Calculated properties

## monoclinic Ti3VS4 (titanium vanadium sulfide) [P2/m]
r²SCAN results
number of 3d electrons per titanium atom in filled states: 3.0
normalized first moment of the occupied Ti 3d projected density of states about E_F: -2.50 eV
number of 3d electrons per vanadium atom in filled states: 3.9
normalized first moment of the occupied V 3d projected density of states about E_F: -2.16 eV
number of 3p electrons per sulfur atom in filled states: 4.7
normalized first moment of the occupied S 3p projected density of states about E_F: -5.42 eV

## monoclinic Ti6Sr2O11N2 [Cm]
r²SCAN results
distance between the nearest titanium and oxygen atoms: 1.77 Å
distance between the nearest titanium and nitrogen atoms: 1.81 Å
distance between the nearest strontium and oxygen atoms: 2.61 Å

## RhAl4Ge [I41/amd]
r²SCAN results
number of 4p electrons per germanium atom in filled states: 3.2
normalized first moment of the occupied Ge 4p projected density of states about E_F: -3.86 eV

## orthorhombic Ba2SnGe (barium tin germanide) [Amm2]
r²SCAN results
reflectivity at 450 nm: 47 %
reflectivity at 550 nm: 41 %
reflectivity at 633 nm: 42 %
reflectivity at 650 nm: 41 %

## orthorhombic AlZn2PdRh2Zr3 [Amm2]
r²SCAN results
free-carrier plasma frequency: 3.40 eV
square root of the mean-square Fermi velocity: 3.12 ×10⁵ m/s
resistivity–mean free path product (ρλ): 14.9 ×10⁻¹⁶ Ω m²
lowest plasma frequency ω_p: 2.81 eV
maximum plasma frequency: 4.31 eV
ρλ along the most favorable axis: 10.2 ×10⁻¹⁶ Ω m²

## tetragonal Nb-Pd-Zn compound NbPd2Zn [P4/mmm]
r²SCAN results
distance between the nearest palladium and zinc atoms: 2.64 Å
distance between the nearest niobium and palladium atoms: 2.84 Å

## tetragonal Ti-Pd-Zn compound TiPd4Zn3 [I4/mmm]
r²SCAN results
computed E_gap: 0.00 eV

## barićite (Mg3(PO4)2·8H2O)
r²SCAN+rVV10 results
V_zz(P): 1.13 ×10²¹ V/m²
quadrupole asymmetry parameter for phosphorus: 0.47

## orthorhombic In3Te (indium telluride) [Imm2]
r²SCAN+rVV10 results
lightness (L*): 87
a* (CIELAB colour): -2
b* (CIELAB color): 0.00
CIELAB chroma C*: 2

## monoclinic RbSrTiBr6 (rubidium strontium titanium bromide) [Cc]
r²SCAN+U+rVV10 results
enthalpy of formation: -1.87 eV/atom

## C16H12Ag2N8 [P-1]
r²SCAN+rVV10 results
number of 4d electrons per silver atom in filled states: 9.8
centroid of the occupied Ag 4d PDOS (E_VBM = 0): -1.79 eV
number of 2p electrons per carbon atom in filled states: 2.7
centroid of the occupied C 2p PDOS (E_VBM = 0): -5.57 eV
number of 2p electrons per nitrogen atom in filled states: 3.6
centroid of the occupied N 2p PDOS (E_VBM = 0): -4.26 eV

## cubic Li4CeCu3F12 (lithium cerium copper fluoride) [Im-3]
r²SCAN+U results
quadrupole asymmetry parameter for copper: 0.38
Cu quadrupolar coupling constant C_Q (absolute value): 34.7 MHz
highest ν_NQR(Cu): 17.8 MHz
V_zz(F): 5.48 ×10²¹ V/m²
quadrupole asymmetry parameter for fluorine: 0.11

## orthorhombic La4ZnGaN (lanthanum zinc gallium nitride) [Cmcm]
r²SCAN results
absorption cross section per unit volume of a small sphere in water from 400 to 700 nm: 20 μm²/μm³
absorption cross section per unit volume of a small sphere in water from 700 to 1350 nm: 4.7 μm²/μm³

## monoclinic La-Rh-Sn compound La3Rh2Sn4 [C2/m]
r²SCAN results
bare intraband plasma frequency ħω_p: 2.52 eV
smallest principal value of unscreened ħω_p: 1.79 eV
lowest plasmon frequency: 13.03 eV
absorptance averaged over the solar spectrum in the opaque limit: 49 %
luminous transmittance of a 10 nm thick film: 29 %
spectral width of the hyperbolic regime: 0.00 eV

## tetragonal Ba-Y-Sn compound BaYSn2 [P4/mmm]
r²SCAN results
bare intraband plasma frequency ħω_p: 3.45 eV
smallest principal value of unscreened ħω_p: 3.06 eV
lowest plasmon frequency: 11.60 eV
absorptance averaged over the solar spectrum in the opaque limit: 49 %
luminous transmittance of a 10 nm thick film: 28 %
spectral width of the hyperbolic regime: 0.00 eV

## CsSnI4 [Cmcm]
r²SCAN+rVV10 results
reflectivity at 450 nm: 20 %
reflectivity at 550 nm: 18 %
reflectivity at 633 nm: 15 %
reflectivity at 650 nm: 15 %